DFT results

Al3 As4 Ga1 In2 Sb2 in #8 by DFT (r2SCAN) → mean distance from In to its 4 nearest neighbours 2.675 Å, mean distance from Ga to its 4 nearest neighbours 2.542 Å
B20 PdGa by DFT (PBEsol) → resistivity at 300 K 14 μΩ cm
ZnRh2NiC in P4/mmm by DFT (r2SCAN) → density 9.480 g/cm³, mean distance to the nearest neighbour 2.093 Å, lattice constant a 4.015 Å, lattice constant c 3.716 Å, mean distance from the Zn site to its 12 nearest neighbours 2.770 Å
Ga3 In2 Sb5 in #119 by SevenNet-l3i5 (machine-learned potential) (remark: without LO-TO splitting) → highest zone-center phonon frequency 176 cm⁻¹
Ga1 Mg3 O1 in #221 by HISS → volume 15 Å³ per atom
Bi2O2Se in I4/mmm, +3.6% shear strain between [100] and [001] by DFT (r2SCAN) → mean distance to the nearest neighbour 2.476 Å, shortest distance from O to its first shell of neighbours 2.291 Å, longest distance from O to its first shell of neighbours 2.351 Å
Co1 O8 Rh3 in #166 by vdW-DF-cx → net magnetic moment 0.1 μB per atom
Si1 Sn1 in #8 by DFT (r2SCAN) (remark: without LO-TO splitting) → highest zone-center phonon frequency 458 cm⁻¹
As1 Ge2 Mg2 P3 in #5 by DFT (PBEsol) (remark: doubtful) → mean electron effective mass 0.35 electron masses
Au1 Ba1 Sn1 in #44 by DFT (r2SCAN) → formation energy -0.8 eV per atom
KNa3TiS4 in P-43m by hybrid DFT (HSE06) → calculated smallest direct gap 3.999 eV
LiNbO3-type ZnTiO3 in #161, ε_[1-100] = +1.6%, uniaxial by DFT (r2SCAN) → energy relative to the unstrained cell 1.832 meV/atom, uniaxial stress, positive in tension 3.516 GPa
B6 V2 W1 in #191 by WC → density of states within about 0.2 eV of the Fermi level 0.445 states/eV per atom
Mo5 Ta3 in #99 by DFT (PBEsol) → lowest optical phonon at the zone centre (negative if imaginary) 59.95 cm⁻¹, resistivity from phonons at 300 K (in the basal plane) 5.190 μΩ cm, resistivity from phonons at 300 K (along c) 8.847 μΩ cm, electron-phonon coupling constant λ 0.237, electrons' mean free path at 300 K 16.95 nm
O5 Se1 Y2 in #39, with the lattice vectors of Bi2SeO5 by SevenNet-l3i5+D3(BJ) (machine-learned potential) → lowest optical phonon at the zone centre (negative if imaginary) -85.43 cm⁻¹
Mg1 Se3 Te2 Zn4 in #160, under biaxial strain of -1% in the (0001) plane by DFT (LDA) → volume 25 Å³ per atom
C1 Cr1 Fe2 Sn1 in #123, ε_[001] = +1.5%, uniaxial by hybrid DFT (HSE06) → net magnetic moment 1.9 μB per atom
Au1 Cu1 Er2 in #225 by DFT (r2SCAN) → density of states within about 0.2 eV of the Fermi level 1.770 states/eV per atom, mean Fermi velocity 1.622 10⁵ m/s, spin polarisation near the Fermi level -70.82 %, largest spin moment on one atom 2.772 μB
Al4 As1 N2 P1 in #111 by DFT (r2SCAN) → density 3.301 g/cm³, mean distance to the nearest neighbour 2.076 Å, lattice constant a 4.964 Å, lattice constant c 4.937 Å, mean distance from the Al site to its 4 nearest neighbours 2.159 Å
Rb3CuI2 in Immm, +1.5% biaxial strain in the (001) plane by SG4 → energy relative to the unstrained cell 0.941 meV/atom, mean in-plane stress, positive in tension 0.218 GPa
HgPb2ICl3 in Cm by vdW-DF2 → mean electron effective mass 0.34 electron masses
As2OSe2 in C2/m by rVV10 → highest zone-centre vibration of the computed cell 599.2 cm⁻¹
Nb1 Te1 in #194 by DFT (PBEsol) (remark: without LO-TO splitting) → highest zone-center phonon frequency 211 cm⁻¹
L12 TiPd3 in #221, under biaxial strain of +1% in the (001) plane by hybrid DFT (HSE06) (remark: without LO-TO splitting) → highest zone-center phonon frequency 217 cm⁻¹